DFT results

When the (100) surface plane of Pt5Sn [C2/m, monoclinic] (12.5 Å film) is calculated with HISS (remark: doubtful: it includes the strain energy of another functional's geometry), the surface energy γ is 1.86 J/m2. We ran r2SCAN on MgIn2SnO6 [R3, rhombohedral] and found that its lattice constant a is 5.388 Å, its cell length c is 14.31 Å, its density ρ is 6.492 g/cm3, its average nearest-neighbor distance ⟨dNN⟩ is 2.067 Å and its average distance from In to its 6 nearest neighbors is 2.200 Å.